Crystal & Case & Theory & Remark & Result \\
\hline
pair of neutral B and K atoms in vacuum & collision: head-on, energy: CM frame, electronic state: lowest found & scalar-relativistic Hartree-Fock & not checked against measurements & distance of closest approach (at 1 eV) 2.026 Å; distance of closest approach (at 3 eV) 1.740 Å; distance of closest approach (at 10 eV) 1.316 Å; distance of closest approach (at 30 eV) 1.009 Å; distance of closest approach (at 100 eV) 0.739 Å; distance of closest approach (at 300 eV) 0.4928 Å \\
pair of neutral Cs and Re atoms in vacuum & collision: head-on, energy: CM frame, electronic state: lowest found & scalar-relativistic ωB97M-V & not checked against measurements & distance of closest approach (at 300 eV) 1.019 Å; distance of closest approach (at 1000 eV) 0.762 Å; distance of closest approach (at 3000 eV) 0.561 Å \\